Relaxed structures from a DFT study of Hf on Si's site near the interface of orthorhombic Hf0.5Zr0.5O2(100) on amorphous SiO2

They can include metastable forms and reference structures, such as a clean host or a free molecule. Learned potentials proposed many of the starting structures, and made any amorphous part.

A periodic cell (Hf26O174Si36Zr25, charge +4), relaxed in r2SCAN:
261
Lattice="11.3069 0 0 0.0483 11.343 0 0 0 25.8547" pbc="T T T"
O 6.626 1.02 0.16
O 4.856 7.643 0.236
O 0.23 6.385 0.331
O 2.385 10.886 0.33
O 9.201 1.905 0.38
O 4.758 4.085 0.377
O 7.172 8.872 0.399
O 7.274 5.83 0.577
Zr 2.315 1.75 0.905
Zr 11.324 8.203 0.915
Zr 8.989 4.091 0.97
Hf 3.472 9.302 1.08
Hf 1.306 4.99 1.153
Zr 4.506 5.809 1.202
Hf 5.804 2.755 1.344
Zr 6.759 10.727 1.315
Hf 10.409 0.507 1.404
Hf 8.215 7.487 1.539
O 10.877 3.841 1.675
O 4.151 1.57 1.785
O 6.529 6.231 1.815
O 8.719 10.715 1.756
O 1.777 8.396 1.862
O 0.842 1.07 2.419
O 7.574 3.345 2.436
O 5.249 10.042 2.421
O 1.957 3.308 2.51
O 2.979 5.521 2.464
O 9.968 7.927 2.47
O 8.799 5.655 2.599
O 4.107 7.841 2.676
O 10.981 10.256 2.698
O 6.398 1.027 2.77
O 5.192 4.125 2.947
O 9.731 1.663 3.046
O 0.672 6.14 3.016
O 7.469 8.659 3.049
O 2.942 10.694 2.984
Zr 4.506 0.488 3.626
Zr 0.163 2.829 3.569
Zr 2.349 7.352 3.648
Zr 7.031 5.052 3.737
Zr 9.288 9.705 3.717
Hf 7.914 1.785 4.022
Hf 3.373 4.055 3.989
Hf 10.266 6.296 4.019
Hf 5.588 8.595 3.986
Hf 1.187 10.883 3.96
O 5.817 6.532 4.393
O 3.502 2.011 4.485
O 10.28 4.239 4.487
O 1.232 8.813 4.514
O 8.088 11.102 4.531
O 0.471 1.294 5.01
O 2.766 5.795 5.04
O 9.55 8.077 5.028
O 7.268 3.531 5.069
O 5.029 10.345 5.058
O 1.641 3.555 5.243
O 8.441 5.809 5.253
O 3.918 8.079 5.288
O 10.695 10.379 5.298
O 6.171 1.288 5.367
O 9.155 2.017 5.745
O 4.682 4.253 5.682
O 0.178 6.532 5.715
O 6.914 8.809 5.7
O 2.473 11.104 5.692
Zr 2.28 1.806 6.284
Zr 9.101 4.07 6.325
Zr 4.557 6.328 6.275
Zr 0.051 8.63 6.289
Zr 6.834 10.887 6.298
Hf 10.346 0.642 6.619
Hf 1.343 5.13 6.634
Hf 8.1 7.428 6.586
Hf 3.63 9.699 6.634
Hf 5.826 2.878 6.676
O 6.413 6.236 7.091
O 4.11 1.762 7.236
O 10.936 3.997 7.175
O 1.893 8.612 7.165
O 8.658 10.857 7.191
O 0.807 1.136 7.605
O 3.114 5.679 7.644
O 9.861 7.97 7.642
O 7.603 3.444 7.72
O 5.399 10.248 7.732
O 8.776 5.701 7.866
O 4.252 7.996 7.887
O 11.012 10.22 7.863
O 6.503 1.174 8.007
O 1.973 3.411 7.96
O 0.736 6.309 8.33
O 7.497 8.564 8.341
O 9.755 1.79 8.427
O 5.226 3.997 8.416
O 3.057 10.852 8.374
Zr 6.937 5.24 8.914
Zr 2.473 7.431 8.869
Zr 9.185 9.759 8.89
Zr 4.73 0.663 8.983
Zr 0.169 2.914 8.974
Hf 1.211 10.868 9.139
Hf 10.21 6.452 9.192
Hf 5.696 8.713 9.29
Hf 7.921 1.95 9.354
Hf 3.424 4.041 9.354
O 5.702 6.66 9.683
O 1.268 8.815 9.766
O 10.377 4.436 9.875
O 3.552 1.992 10.033
O 8.268 11.294 9.997
O 0.62 1.243 10.136
O 2.743 5.825 10.229
O 9.631 8.188 10.253
O 7.303 3.724 10.408
O 8.422 6.002 10.411
O 10.697 10.419 10.389
O 5.008 10.466 10.425
O 6.197 1.457 10.649
O 3.845 8.217 10.57
O 1.626 3.539 10.655
O 7.01 9.011 10.934
O 0.146 6.694 11.042
O 9.167 2.237 11.146
O 4.678 4.327 11.059
O 2.269 10.902 11.064
Zr 0.075 8.777 11.45
Zr 2.183 1.584 11.548
Zr 9.023 4.313 11.529
Zr 4.469 6.404 11.462
Hf 10.027 0.482 11.698
Zr 6.829 11.013 11.723
Hf 1.208 5.254 11.83
Hf 8.203 7.577 11.831
Hf 3.683 9.735 12.004
Hf 5.92 3.066 12.117
O 6.392 6.397 12.159
O 10.877 4.007 12.481
O 0.282 1.493 12.642
O 1.967 8.639 12.659
O 8.518 11.168 12.654
O 2.949 5.899 12.793
O 9.847 8.23 12.845
O 3.482 0.786 12.974
O 8.787 5.84 13.011
O 10.985 10.327 12.977
O 6.109 1.288 13.156
O 7.45 3.849 13.237
O 4.63 7.794 13.156
O 5.258 10.374 13.198
O 1.889 3.246 13.322
Si 0.257 2.901 13.426
O 4.492 3.346 13.538
O 7.295 8.322 13.517
Si 6.107 7.276 13.583
O 2.291 9.61 13.744
Si 4.85 0.518 13.847
O 0.782 5.841 13.773
Si 10.245 9.297 14.022
Si 7.821 5.189 14.181
Si 2.262 6.1 14.316
Si 3.17 3.478 14.422
O 6.485 6.059 14.622
O 10.881 2.749 14.822
O 0.158 8.582 14.821
O 2.94 4.895 15.146
O 9.145 9.641 15.134
O 2.507 7.43 15.195
Si 1.698 8.807 15.157
O 4.777 0.672 15.463
O 2.916 2.352 15.543
O 8.694 5.007 15.517
O 0.323 0.357 15.823
Si 11.024 1.82 16.142
Si 4.153 1.842 16.458
O 9.494 7.384 16.474
O 1.813 9.704 16.482
O 5.151 3.127 16.617
Si 9.233 8.98 16.638
O 9.522 1.589 16.656
Si 9.437 5.791 16.75
O 10.865 5.079 17.029
Si 0.551 10.616 17.037
O 0.61 2.693 17.159
O 10.524 9.72 17.314
O 7.57 3.061 17.508
O 7.854 9.226 17.473
Si 6.097 3.568 17.864
O 3.707 1.432 17.966
Si 8.821 2.186 17.981
Si 11.223 3.853 18.051
O 8.692 5.538 18.145
O 6.138 5.155 18.228
O 0.784 0.172 18.355
O 9.916 3.132 18.728
O 8.304 0.934 18.84
Si 7.403 5.816 19.037
Si 7.22 8.937 18.955
O 5.59 2.766 19.178
O 0.942 4.331 19.178
O 7.432 7.387 19.311
O 5.623 9.11 19.264
Si 4.287 1.846 19.451
O 1.541 6.912 19.5
O 0.973 9.441 19.657
Si 0.526 10.967 19.859
O 7.978 9.911 19.996
Si 8.719 11.338 20.093
O 4.69 0.483 20.197
Si 1.387 5.463 20.209
O 10.286 11.082 20.213
Si 1.763 8.261 20.367
O 7.524 5.086 20.481
O 3.321 8.647 20.492
O 3.399 2.667 20.555
Si 4.9 8.808 20.69
O 2.826 5.162 20.865
O 1.27 0.377 21.035
O 8.203 0.793 21.397
O 0.329 5.577 21.439
O 5.494 7.462 21.428
Si 3.622 3.952 21.542
O 5.17 4.406 21.552
Si 4.768 0.158 21.788
Si 6.735 4.565 21.768
O 1.061 8.083 21.82
O 5.229 9.938 21.816
O 7.434 3.23 22.293
O 3.375 0.38 22.527
Si 1.782 0.591 22.546
O 5.848 1.118 22.514
Si 7.379 1.618 22.463
Si 0.438 6.769 22.533
O 6.808 5.791 22.958
Si 5.593 6.983 22.95
O 1.389 2.058 23.126
O 3.22 3.798 23.112
O 10.231 6.988 23.083
O 4.144 6.77 23.613
O 1.228 10.842 23.604
O 1.502 6.425 23.695
O 8.127 1.332 23.87
O 6.449 8.004 23.957
Si 2.385 2.869 24.148
Hf 8.745 6.586 24.204
Si 2.763 6.976 24.541
O 3.245 1.785 24.982
O 9.248 4.971 25.049
O 2.539 8.447 25.179
Si 1.063 10.944 25.193
Si 7.849 1.865 25.332
Si 5.849 8.659 25.341
O 1.67 3.546 25.513
O 5.127 10.072 25.6
O 0.459 1.054 25.732
O 7.26 3.326 25.674
O 9.325 7.707 25.709
O 2.86 5.945 25.816
O 11.175 10.009 25.798

A periodic cell (Hf26O174Si36Zr25), relaxed in r2SCAN:
261
Lattice="11.3069 0 0 0.0483 11.343 0 0 0 25.8547" pbc="T T T"
O 8.413 5.871 0.041
O 9.659 8.052 0.016
O 2.845 6.005 0.059
O 11.249 10.168 0.074
O 6.703 0.989 0.178
O 4.85 7.656 0.201
O 7.205 8.791 0.245
O 9.273 1.795 0.327
O 4.882 4.142 0.407
O 2.485 10.942 0.383
O 0.22 6.484 0.5
Zr 9.139 4.08 0.846
Zr 2.385 1.808 0.939
Hf 3.533 9.318 1.138
Zr 11.295 8.456 1.196
Hf 1.381 5.017 1.272
Zr 4.64 5.869 1.271
Zr 6.822 10.633 1.303
Hf 10.464 0.524 1.417
Hf 5.893 2.757 1.351
Hf 8.231 7.365 1.399
O 4.219 1.585 1.784
O 10.973 3.839 1.814
O 8.79 10.697 1.753
O 6.515 6.276 1.939
O 1.872 8.375 1.911
O 7.628 3.296 2.441
O 5.277 10.038 2.413
O 0.901 1.054 2.453
O 2.031 3.316 2.526
O 3.064 5.523 2.529
O 8.845 5.608 2.619
O 9.909 7.878 2.583
O 4.164 7.836 2.697
O 11.038 10.168 2.688
O 6.454 0.981 2.759
O 5.238 4.061 2.995
O 7.473 8.703 2.966
O 2.986 10.678 3.014
O 9.778 1.629 3.075
O 0.724 6.143 3.078
Zr 4.578 0.483 3.627
Zr 0.196 2.834 3.603
Zr 7.05 5.098 3.646
Zr 2.419 7.348 3.702
Zr 9.264 9.677 3.723
Hf 7.93 1.808 4.014
Hf 3.432 4.042 4.033
Hf 10.261 6.284 4.043
Hf 5.658 8.551 3.977
Hf 1.228 10.877 3.99
O 3.513 1.98 4.48
O 10.309 4.221 4.531
O 5.821 6.513 4.522
O 1.254 8.801 4.525
O 8.104 11.097 4.53
O 0.496 1.274 5.035
O 5.066 10.315 5.032
O 7.28 3.543 5.076
O 2.786 5.784 5.095
O 9.562 8.077 5.075
O 6.178 1.28 5.345
O 1.666 3.542 5.252
O 8.459 5.811 5.256
O 3.931 8.071 5.288
O 10.715 10.372 5.28
O 4.675 4.226 5.735
O 0.183 6.519 5.749
O 6.964 8.798 5.684
O 2.485 11.082 5.705
O 9.161 2.004 5.754
Zr 2.301 1.797 6.301
Zr 9.095 4.066 6.323
Zr 4.585 6.329 6.306
Zr 0.067 8.622 6.299
Zr 6.856 10.878 6.294
Hf 10.359 0.627 6.62
Hf 8.119 7.415 6.615
Hf 3.651 9.68 6.627
Hf 5.858 2.863 6.679
Hf 1.355 5.121 6.665
O 6.432 6.224 7.136
O 1.925 8.558 7.14
O 4.135 1.729 7.201
O 10.947 3.971 7.178
O 8.68 10.825 7.181
O 0.821 1.12 7.609
O 7.621 3.425 7.745
O 3.134 5.652 7.698
O 9.888 7.949 7.663
O 5.405 10.231 7.672
O 11.034 10.213 7.842
O 8.779 5.683 7.872
O 4.281 7.976 7.881
O 6.532 1.154 7.999
O 1.99 3.386 7.959
O 7.511 8.563 8.341
O 9.762 1.753 8.432
O 5.236 3.954 8.437
O 0.752 6.257 8.364
O 3.062 10.815 8.383
Zr 6.942 5.22 8.942
Zr 2.505 7.432 8.894
Zr 9.214 9.741 8.908
Zr 4.749 0.64 8.983
Zr 0.172 2.891 8.974
Hf 10.212 6.425 9.202
Hf 1.216 10.834 9.156
Hf 5.701 8.71 9.307
Hf 7.932 1.934 9.375
Hf 3.421 4.043 9.366
O 5.699 6.616 9.701
O 1.211 8.775 9.658
O 10.302 4.362 9.836
O 3.531 1.975 9.999
O 8.284 11.284 9.984
O 0.63 1.219 10.127
O 2.733 5.831 10.276
O 9.61 8.164 10.254
O 5.151 10.465 10.282
O 7.301 3.71 10.443
O 8.413 5.989 10.433
O 10.715 10.392 10.378
O 3.893 8.21 10.557
O 6.188 1.462 10.656
O 1.604 3.555 10.651
O 11.318 6.561 11.035
O 7.031 8.961 10.956
O 4.663 4.305 11.069
O 2.268 10.848 11.134
O 9.171 2.219 11.166
Zr 2.189 1.561 11.534
Zr 9.043 4.298 11.528
Zr 4.464 6.413 11.47
Zr 0.151 8.681 11.462
Hf 10.013 0.429 11.685
Zr 6.756 10.971 11.707
Hf 1.245 5.288 11.874
Hf 8.252 7.579 11.862
Hf 5.911 3.058 12.139
O 6.397 6.405 12.175
O 1.847 8.242 12.304
Hf 3.377 9.521 12.312
O 10.88 4.02 12.518
O 0.285 1.502 12.626
O 8.487 11.12 12.612
O 3.019 5.829 12.864
O 9.909 8.209 12.905
O 3.494 1.016 12.982
O 8.788 5.833 13.035
O 11.008 10.354 12.958
O 5.182 10.404 13.113
O 6.104 1.285 13.173
O 4.625 7.777 13.195
O 1.904 3.301 13.295
O 7.453 3.836 13.261
Si 0.289 2.898 13.417
O 7.301 8.324 13.55
O 4.548 3.454 13.603
Si 6.115 7.276 13.587
Si 4.807 0.517 13.81
O 0.805 5.883 13.797
Si 10.364 9.309 14.033
Si 7.807 5.183 14.18
O 2.722 9.891 14.174
Si 3.174 3.538 14.408
Si 2.283 6.152 14.351
O 6.482 6.06 14.638
O 0.329 8.746 14.842
O 11.004 2.715 14.857
O 9.232 9.635 15.139
O 2.892 4.912 15.206
O 2.554 7.473 15.217
Si 1.901 8.963 15.192
O 4.765 0.67 15.436
O 2.886 2.373 15.497
O 8.662 5.001 15.537
O 0.359 0.315 15.948
Si 11.07 1.792 16.179
Si 4.122 1.842 16.39
O 5.115 3.138 16.548
O 9.529 7.373 16.466
O 9.528 1.629 16.625
Si 9.263 8.971 16.631
O 1.824 9.603 16.703
Si 9.404 5.788 16.757
O 10.815 5.042 17.031
Si 0.578 10.542 17.139
O 0.6 2.66 17.253
O 7.857 9.192 17.442
O 10.498 9.71 17.394
O 7.531 3.1 17.456
Si 6.045 3.602 17.792
O 3.663 1.419 17.893
Si 8.771 2.209 17.925
Si 11.176 3.846 18.075
O 6.104 5.191 18.151
O 8.654 5.588 18.166
O 0.817 0.071 18.48
O 8.198 0.948 18.736
O 9.851 3.134 18.731
Si 7.198 8.957 18.922
Si 7.333 5.834 19.035
O 5.493 2.811 19.084
O 0.878 4.396 19.182
O 5.603 9.19 19.175
O 7.345 7.409 19.323
Si 4.203 1.88 19.371
O 1.559 6.985 19.466
O 0.601 9.371 19.922
O 7.959 9.949 19.948
Si 8.55 0.082 20.047
Si 0.394 10.965 19.964
O 4.691 0.581 20.171
Si 1.417 5.529 20.167
O 3.21 8.988 20.186
O 10.173 11.306 20.224
Si 1.746 8.34 20.34
O 3.201 2.647 20.416
O 7.377 5.086 20.462
Si 4.783 8.931 20.561
O 2.872 5.175 20.75
O 1.163 0.345 21.133
O 8.009 0.917 21.291
O 5.122 7.522 21.304
O 5.106 4.079 21.394
O 0.421 5.633 21.438
Si 3.529 3.887 21.45
O 5.162 10.014 21.713
Si 4.735 0.236 21.758
Si 6.567 4.593 21.77
O 1.429 8.011 21.897
O 7.373 3.322 22.357
O 3.336 0.459 22.481
Si 7.301 1.713 22.468
Si 0.504 6.839 22.519
Si 1.745 0.613 22.604
O 5.781 1.174 22.552
O 6.34 5.8 22.837
Si 5.316 7.068 22.854
O 3.102 3.808 23.021
O 10.316 7.104 23.019
O 1.333 2.067 23.19
O 3.876 6.787 23.544
O 6.056 8.222 23.739
O 1.278 10.847 23.682
O 8.111 1.337 23.818
O 1.291 6.45 23.904
Si 2.366 2.906 24.168
Si 2.672 7.019 24.641
Hf 10.139 6.333 24.856
O 3.275 1.835 24.962
O 10.233 4.377 25.093
O 2.505 8.514 25.224
Si 7.908 1.826 25.317
Si 5.816 8.676 25.254
Si 1.163 11.017 25.271
O 1.754 3.609 25.563
O 7.376 3.315 25.653
O 5.16 10.098 25.66
O 0.572 1.144 25.765

A periodic cell (Hf26O174Si36Zr25, charge +1, net moment 1 μB), relaxed in r2SCAN:
261
Lattice="11.3069 0 0 0.0483 11.343 0 0 0 25.8547" pbc="T T T"
O 8.56 5.81 0.017
O 2.887 5.919 0.006
O 6.746 1.008 0.145
O 11.252 10.133 0.079
O 4.894 7.641 0.181
O 7.242 8.779 0.211
O 9.304 1.814 0.335
O 4.998 4.184 0.334
O 2.523 10.867 0.266
O 0.292 6.518 0.495
Zr 9.112 4.072 0.981
Hf 3.573 9.219 1.038
Zr 2.437 1.479 1.191
Hf 1.385 4.984 1.23
Zr 11.307 8.456 1.241
Hf 5.939 2.787 1.3
Zr 4.666 5.84 1.258
Zr 6.811 10.642 1.277
Hf 10.427 0.503 1.416
Hf 8.242 7.351 1.366
O 8.777 10.675 1.736
O 4.346 1.591 1.762
O 10.963 3.866 1.8
O 6.557 6.25 1.887
O 1.891 8.462 1.924
O 7.651 3.316 2.419
O 5.252 10.054 2.396
O 0.804 1.051 2.494
O 2.038 3.259 2.474
O 3.056 5.504 2.497
O 8.85 5.593 2.616
O 9.885 7.862 2.57
O 6.521 0.968 2.744
O 4.166 7.828 2.659
O 11.02 10.152 2.704
O 5.245 4.085 2.947
O 7.464 8.685 2.931
O 2.943 10.977 2.905
O 0.722 6.174 3.042
O 9.755 1.658 3.061
Zr 4.656 0.519 3.647
Zr 0.194 2.837 3.616
Zr 7.042 5.113 3.66
Zr 2.423 7.337 3.689
Zr 9.243 9.661 3.729
Hf 7.945 1.802 4.026
Hf 3.439 4.043 4.014
Hf 10.269 6.284 4.048
Hf 5.657 8.561 3.958
Hf 1.224 10.88 4.009
O 3.547 2.005 4.468
O 10.311 4.225 4.519
O 5.82 6.523 4.487
O 1.292 8.817 4.517
O 8.116 11.096 4.536
O 0.491 1.277 5.034
O 5.056 10.314 5.01
O 7.28 3.541 5.054
O 2.79 5.781 5.073
O 9.569 8.071 5.065
O 1.667 3.542 5.222
O 8.461 5.811 5.247
O 6.173 1.272 5.331
O 3.935 8.07 5.266
O 10.719 10.366 5.286
O 4.689 4.237 5.703
O 0.2 6.524 5.726
O 6.974 8.802 5.653
O 2.495 11.087 5.683
O 9.166 2.005 5.754
Zr 2.302 1.801 6.298
Zr 9.09 4.066 6.331
Zr 4.579 6.332 6.303
Zr 0.067 8.623 6.305
Zr 6.858 10.871 6.303
Hf 10.355 0.623 6.634
Hf 8.114 7.415 6.616
Hf 3.645 9.675 6.624
Hf 5.848 2.864 6.677
Hf 1.356 5.119 6.662
O 6.428 6.223 7.116
O 1.924 8.56 7.133
O 4.132 1.728 7.188
O 10.946 3.972 7.163
O 8.677 10.824 7.181
O 0.827 1.115 7.601
O 7.613 3.422 7.729
O 3.132 5.654 7.68
O 9.889 7.943 7.653
O 5.4 10.225 7.656
O 11.028 10.21 7.845
O 1.988 3.386 7.942
O 8.771 5.681 7.864
O 4.276 7.973 7.866
O 6.526 1.151 7.989
O 0.749 6.253 8.348
O 7.504 8.561 8.321
O 9.76 1.752 8.424
O 5.226 3.95 8.419
O 3.059 10.811 8.37
Zr 6.936 5.213 8.943
Zr 2.503 7.427 8.896
Zr 9.209 9.734 8.916
Zr 4.746 0.635 8.983
Zr 0.173 2.886 8.974
Hf 10.21 6.414 9.201
Hf 1.217 10.824 9.162
Hf 5.696 8.7 9.305
Hf 7.928 1.925 9.378
Hf 3.417 4.03 9.372
O 5.691 6.607 9.687
O 1.203 8.765 9.651
O 10.293 4.352 9.824
O 3.525 1.966 9.993
O 8.281 11.278 9.977
O 0.625 1.214 10.118
O 9.602 8.153 10.245
O 2.727 5.823 10.267
O 5.151 10.458 10.266
O 7.293 3.701 10.429
O 8.407 5.979 10.428
O 10.71 10.383 10.378
O 3.888 8.203 10.546
O 1.602 3.548 10.642
O 6.183 1.451 10.654
O 7.031 8.953 10.939
O 11.31 6.548 11.027
O 4.658 4.296 11.062
O 2.258 10.836 11.128
O 9.162 2.21 11.161
Zr 2.18 1.55 11.537
Zr 9.032 4.288 11.528
Zr 4.45 6.405 11.469
Zr 0.139 8.67 11.463
Hf 10.004 0.418 11.689
Zr 6.742 10.958 11.71
Hf 1.238 5.281 11.879
Hf 8.241 7.568 11.861
Hf 5.895 3.042 12.149
O 6.383 6.405 12.164
O 1.836 8.22 12.293
Hf 3.357 9.508 12.329
O 10.876 4.011 12.503
O 0.277 1.492 12.62
O 8.473 11.113 12.607
O 3.014 5.82 12.867
O 9.897 8.197 12.898
O 3.477 0.989 12.98
O 8.772 5.82 13.035
O 10.995 10.34 12.957
O 5.17 10.385 13.106
O 6.084 1.267 13.178
O 4.608 7.772 13.188
O 1.894 3.285 13.295
O 7.436 3.827 13.252
Si 0.278 2.889 13.412
O 7.286 8.322 13.537
O 4.528 3.432 13.599
Si 6.1 7.273 13.581
Si 4.789 0.493 13.815
O 0.799 5.867 13.797
Si 10.346 9.296 14.033
Si 7.787 5.172 14.181
O 2.696 9.873 14.18
Si 3.161 3.514 14.42
Si 2.275 6.138 14.359
O 6.463 6.054 14.626
O 10.976 2.713 14.843
O 0.307 8.726 14.841
O 9.209 9.625 15.13
O 2.884 4.894 15.209
O 2.534 7.462 15.227
Si 1.874 8.951 15.207
O 4.727 0.62 15.441
O 2.869 2.346 15.504
O 8.626 4.98 15.545
O 0.305 0.318 15.95
Si 11.032 1.805 16.176
Si 4.095 1.792 16.403
O 5.115 3.066 16.533
O 9.483 7.364 16.459
O 9.488 1.678 16.619
Si 9.227 8.964 16.625
O 1.784 9.612 16.707
Si 9.361 5.782 16.765
O 10.776 5.048 17.041
Si 0.53 10.547 17.141
O 0.577 2.67 17.24
O 7.822 9.191 17.434
O 10.459 9.703 17.393
O 7.483 3.057 17.572
Si 5.988 3.59 17.792
O 3.638 1.385 17.915
Si 8.768 2.198 17.966
O 6.047 5.198 18.039
Si 11.161 3.852 18.076
O 8.602 5.584 18.169
O 0.748 0.089 18.482
O 8.284 0.886 18.756
O 9.851 3.135 18.754
Si 7.199 8.96 18.928
Si 7.24 5.823 18.978
O 5.359 2.901 19.107
O 0.881 4.413 19.162
O 5.638 9.316 19.233
O 7.236 7.394 19.283
Si 4.118 1.909 19.4
O 1.586 7.003 19.42
O 0.589 9.367 19.891
O 8.069 9.871 19.947
Si 0.4 10.963 19.979
Si 8.591 0.03 20.081
Si 1.431 5.553 20.129
O 3.212 9.032 20.119
O 4.653 0.668 20.268
Si 1.764 8.361 20.287
O 3.068 2.658 20.413
O 7.197 5.03 20.381
O 10.208 11.324 20.371
Si 4.764 9.002 20.571
O 2.878 5.195 20.735
O 1.266 0.294 21.114
O 7.93 0.835 21.287
O 5.105 7.575 21.28
O 0.419 5.683 21.393
Si 3.412 3.868 21.479
O 5.002 3.949 21.557
Si 6.481 4.53 21.737
Si 4.694 0.298 21.848
O 5.041 10.057 21.779
O 1.477 8.037 21.857
O 7.368 3.295 22.288
Si 7.304 1.69 22.466
Si 0.519 6.89 22.464
Si 1.717 0.614 22.619
O 3.326 0.608 22.627
O 5.796 1.149 22.664
O 6.32 5.781 22.766
Si 5.317 7.056 22.8
O 2.841 3.813 22.998
O 10.342 7.173 23.001
O 1.162 2 23.242
O 3.883 6.747 23.499
O 6.076 8.186 23.705
O 1.249 10.808 23.663
O 8.184 1.371 23.793
O 1.266 6.487 23.878
Si 2.017 3.039 24.191
Si 2.693 6.947 24.599
Hf 10.265 6.398 24.832
O 10.221 4.339 25.005
O 1.162 3.97 25.243
O 2.56 8.434 25.213
Si 5.863 8.655 25.211
Si 1.134 10.998 25.246
Si 7.961 1.846 25.291
O 2.959 2.259 25.267
O 7.443 3.338 25.635
O 5.202 10.079 25.617
O 0.587 1.102 25.83
O 9.694 8.039 25.846
